With HSE06 ΔSCF on r2SCAN+rVV10 geometries, we obtain for a Cl atom (in Cl3Zr; bonded to Zr) of the adsorbed product of the step O-H* + ZrCl4 → O-ZrCl3* + HCl on hydroxyl-covered wurtzite-type ZnO(0001) bearing 5.6 bridge-bonded OH groups per square nanometer (coverage 0.92 per nm²) (remark: its lab check passed, but had no case like this; the slab has an unscreened polarization field; the slab's own field lowers the top's lines by roughly 0.2 eV against the substrate's; the product may have lower forms) a core-level Cl 2p3/2 binding energy (from the vacuum level of the adsorbate-free surface, calibrated to one measured line) of 201.84 eV.

With PBEsol ΔSCF on r2SCAN+rVV10 geometries, we obtain for a Cl atom (bonded to Al, and to Ru of the surface; one of 2 alike) of intact adsorbed AlMeCl2 on clean (110) surface of RuAl (coverage 1.00 per nm²) (remark: its lab check passed, but had no case like this; at best metastable, as a reacted form is lower) a core-level Cl 2p3/2 binding energy (from the Fermi level, calibrated to one measured line) of 198.81 eV.

Calculations on a Cl atom (bonded to Al, and to Mg of the surface; one of 2 alike) of intact adsorbed AlCl3 on clean (100) surface of MgO (coverage 0.71 per nm²) with r2SCAN ΔSCF on r2SCAN+rVV10 geometries (remark: its lab check passed, but had no case like this) yield a core-level Cl 2p3/2 binding energy (from the vacuum level of the adsorbate-free surface, calibrated to one measured line) of 203.86 eV.

With r2SCAN ΔSCF on r2SCAN+rVV10 geometries, we obtain for a Cl atom (in Cl3Hf; bonded to Hf; accepting an H bond from O; Cl-Hf 2.40 Å; one of 2 alike) of the adsorbed product of the step O-H* + HfCl4 → O-HfCl3* + HCl on hydroxylated α-Al2O3(0001) surface with 15.3 bridging OH groups per nm² (coverage 0.73 per nm²) (remark: its lab check passed, but had no case like this; the product may have lower forms) a core-level Cl 2p3/2 binding energy (from the vacuum level of the adsorbate-free surface, calibrated to one measured line) of 202.87 eV.

Calculations on a Cl atom (bonded to 3 Ir of the surface) of reacted WOCl4 (split into Cl3OW (on Ir) and Cl (on Ir)) on bare Ir(111) (coverage 0.98 per nm²) with RPBE ΔSCF on r2SCAN+rVV10 geometries (remark: its lab check passed, but had no case like this; other products may be lower) yield a core-level Cl 2p3/2 binding energy (from the Fermi level, calibrated to one measured line) of 198.80 eV.

Calculations on a Cl atom (in Cl3MoO; bonded to Mo; Cl-Mo 2.29 Å) of reacted MoOCl4 (split into Cl3MoO (on O and Ti) and Cl (on Ti)) on clean anatase-TiO2(101) slab (coverage 0.86 per nm²) with HSE06 ΔSCF on r2SCAN+rVV10 geometries (remark: its lab check passed, but had no case like this; other products may be lower) yield a core-level Cl 2p3/2 binding energy (from the vacuum level of the adsorbate-free surface, calibrated to one measured line) of 204.32 eV.

With HSE06 ΔSCF on r2SCAN+rVV10 geometries, we obtain for a Cl atom (in ClMoO2; bonded to Mo) of the adsorbed product of the step MoO2Cl2 → MoO2Cl* + Cl* on bare monoclinic HfO2(-111) (coverage 0.76 per nm²) (remark: its lab check passed, but had no case like this; the product may have lower forms) a core-level Cl 2p3/2 binding energy (from the vacuum level of the adsorbate-free surface, calibrated to one measured line) of 205.02 eV.

Calculations on a Cl atom (in ClH2OSi; bonded to Si; accepting an H bond from O) of the adsorbed product of the step O-SiHCl2* + H2O → O-SiHCl(OH)* + HCl (earlier: SiHCl3 binds at O-H and loses Cl as HCl) on amorphous SiO2 with 4.1 OH per nm² (coverage 0.69 per nm²) with PBEsol ΔSCF on r2SCAN+rVV10 geometries (remark: its lab check passed, but had no case like this; one small patch, and a learned potential made the glass; the surface is metastable, as it has a lower form; the product may have lower forms) yield a core-level Cl 2p3/2 binding energy (from the vacuum level of the adsorbate-free surface, calibrated to one measured line) of 205.93 eV.

Calculations on a Cl atom (bonded to Al of the surface) of the adsorbed product of the step MoO2Cl2 → MoO2Cl* + Cl* on bare AlN(10-10) (coverage 1.08 per nm²) with PBEsol ΔSCF on r2SCAN+rVV10 geometries (remark: its lab check passed, but had no case like this; the product may have lower forms) yield a core-level Cl 2p3/2 binding energy (from the vacuum level of the adsorbate-free surface, calibrated to one measured line) of 203.64 eV.

Calculations on a Cl atom (in CH3Cl2Si; bonded to Si) of reacted SiMeCl3 (split into CH3Cl2Si (on Ni and Si) and Cl (on Si)) on bare NiSi(010), in the setting Pnma, whose b is the shortest axis (coverage 0.89 per nm²) with PBEsol ΔSCF on r2SCAN+rVV10 geometries (remark: its lab check passed, but had no case like this; the thin slab distorts; the surface is metastable, as it has a lower form; other products may be lower) yield a core-level Cl 2p3/2 binding energy (from the Fermi level, calibrated to one measured line) of 199.45 eV.

Calculations on a Cl atom (in ClOS; bonded to S) of reacted SOCl2 (split into ClOS (on Si) and Cl (on Ge)) on Si0.5Ge0.5(100)-(2×1) slab whose dimer atoms each carry one H (coverage 0.82 per nm²) with HSE06 ΔSCF on r2SCAN+rVV10 geometries (remark: its lab check passed, but had no case like this; one random arrangement of the alloy; other products may be lower; less sure, as electrons probably drifted into a level that the hole pulls down) yield a core-level Cl 2p3/2 binding energy (from the vacuum level of the adsorbate-free surface, calibrated to one measured line) of 204.30 eV.

Calculations on a Cl atom (in Cl3MoO; bonded to Mo, and to 2 Ru of the surface; one of 2 alike) of the adsorbed product of the step MoOCl4 → MoOCl3* + Cl* on pristine Ru(0001) (coverage 0.99 per nm²) with RPBE ΔSCF on r2SCAN+rVV10 geometries (remark: its lab check passed, but had no case like this; the product may have lower forms) yield a core-level Cl 2p3/2 binding energy (from the Fermi level, calibrated to one measured line) of 198.71 eV.

Calculations on a Cl atom (in Cl3MoO; bonded to Mo, and to 2 Mo of the surface; one of 2 alike) of the adsorbed product of the step MoOCl4 → MoOCl3* + Cl* on pristine Mo(110) (coverage 0.89 per nm²) with RPBE ΔSCF on r2SCAN+rVV10 geometries (remark: its lab check passed, but had no case like this; the product may have lower forms) yield a core-level Cl 2p3/2 binding energy (from the Fermi level, calibrated to one measured line) of 199.20 eV.

Calculations on a Cl atom (bonded to Al, and to Ti of the surface; one of 3 alike) of intact adsorbed AlCl3 on clean (001)-oriented C54 TiSi2 surface (coverage 0.64 per nm²) with r2SCAN ΔSCF on r2SCAN+rVV10 geometries (remark: its lab check passed, but had no case like this; the thin slab distorts; the surface is metastable, as it has a lower form; at best metastable, as a reacted form is lower; a bond of the surface opens) yield a core-level Cl 2p3/2 binding energy (from the Fermi level, calibrated to one measured line) of 199.28 eV.

Calculations on a Cl atom (bonded to Mo, and to Al of the surface; Cl-Mo 2.46 Å, Cl-surface Al 2.31 Å; one of 2 alike) of intact adsorbed MoOCl4 on clean (110) surface of NiAl (coverage 1.08 per nm²) with RPBE ΔSCF on r2SCAN+rVV10 geometries (remark: its lab check passed, but had no case like this; may be in another magnetic state; at best metastable, as a reacted form is lower) yield a core-level Cl 2p3/2 binding energy (from the Fermi level, calibrated to one measured line) of 198.71 eV.

With RPBE ΔSCF on r2SCAN+rVV10 geometries, we obtain for a Cl atom (in Cl3MoO; bonded to Mo, and to Co of the surface; one of 2 alike) of the adsorbed product of the step MoOCl4 → MoOCl3* + Cl* on pristine Co(0001) (coverage 1.19 per nm²) (remark: its lab check passed, but had no case like this; the product may have lower forms) a core-level Cl 2p3/2 binding energy (from the Fermi level, calibrated to one measured line) of 198.53 eV.

Calculations on a Cl atom (bonded to Si of the surface) of reacted GeCl4 (split into Cl3Ge (on Si) and Cl (on Si)) on Si(100)-(2×1), with one H on each dimer atom (coverage 0.85 per nm²) with PBEsol ΔSCF on r2SCAN+rVV10 geometries (remark: its lab check passed, but had no case like this; other products may be lower) yield a core-level Cl 2p3/2 binding energy (from the vacuum level of the adsorbate-free surface, calibrated to one measured line) of 203.82 eV.

With HSE06 ΔSCF on r2SCAN+rVV10 geometries, we obtain for a Cl atom (bonded to Si; one of 6 alike) of gaseous hexachlorodisilane (Si2Cl6) (isolated molecule) a core-level Cl 2p3/2 binding energy (from the vacuum level, calibrated to one measured line) of 206.46 eV and a core-level Cl 2p3/2 binding-energy shift (relative to Cl bonded to H in gaseous HCl) of -0.93 eV.

Calculations on a Cl atom (in Cl4Ta; bonded to Ta) of reacted TaCl5 (split into Cl4Ta (on In and O) and Cl (on Ga)) on amorphous InGaZnO4 with 6.9 OH per nm² (coverage 0.86 per nm²) with r2SCAN ΔSCF on r2SCAN+rVV10 geometries (remark: its lab check passed, but had no case like this; one small patch, and a learned potential made the glass; the surface is metastable, as it has a lower form; other products may be lower) yield a core-level Cl 2p3/2 binding energy (from the vacuum level of the adsorbate-free surface, calibrated to one measured line) of 202.96 eV.

Calculations on a Cl atom (in Cl3Hf; bonded to Hf; Cl-Hf 2.37 Å) of the adsorbed product of the step HfCl4 → HfCl3* + Cl* on (111)-oriented bixbyite In2O3 with a bare surface (coverage 0.56 per nm²) with HSE06 ΔSCF on r2SCAN+rVV10 geometries (remark: its lab check passed, but had no case like this; the product may have lower forms) yield a core-level Cl 2p3/2 binding energy (from the vacuum level of the adsorbate-free surface, calibrated to one measured line) of 203.05 eV.

With RPBE ΔSCF on r2SCAN+rVV10 geometries, we obtain for a Cl atom (in Cl2OP; bonded to P, and to Cu of the surface) of reacted POCl3 (split into Cl2OP (on Cu) and Cl (on Cu)) on pristine Cu(111) (coverage 1.14 per nm²) (remark: its lab check passed, but had no case like this; other products may be lower) a core-level Cl 2p3/2 binding energy (from the Fermi level, calibrated to one measured line) of 198.75 eV.

Calculations on a Cl atom (bonded to Al of the surface) of the adsorbed product of the step MoOCl4 → MoOCl3* + Cl* on pristine Al(111) (coverage 0.91 per nm²) with r2SCAN ΔSCF on r2SCAN+rVV10 geometries (remark: its lab check passed, but had no case like this; the product may have lower forms) yield a core-level Cl 2p3/2 binding energy (from the Fermi level, calibrated to one measured line) of 197.93 eV.

With r2SCAN ΔSCF on r2SCAN+rVV10 geometries, we obtain for a Cl atom (bonded to Ta of the surface; Cl-surface Ta 2.35 Å) of reacted Cl2 (split into 2 × Cl (on Ta)) on clean c-TaN(100) with a distorted structure (coverage 0.65 per nm²) (remark: its lab check passed, but had no case like this; the thin slab distorts; the surface is metastable, as it has a lower form; the slab is probably too thin, so it may be 0.4 eV off; other products may be lower) a core-level Cl 2p3/2 binding energy (from the Fermi level, calibrated to one measured line) of 199.09 eV.

With PBEsol ΔSCF on r2SCAN+rVV10 geometries, we obtain for a Cl atom (bonded to 3 W of the surface; one of 3 alike) of reacted MoCl5 (split into Cl2Mo (on W) and 3 × Cl (on W)) on pristine W(110) (coverage 0.88 per nm²) (remark: its lab check passed, but had no case like this; other products may be lower) a core-level Cl 2p3/2 binding energy (from the Fermi level, calibrated to one measured line) of 199.53 eV.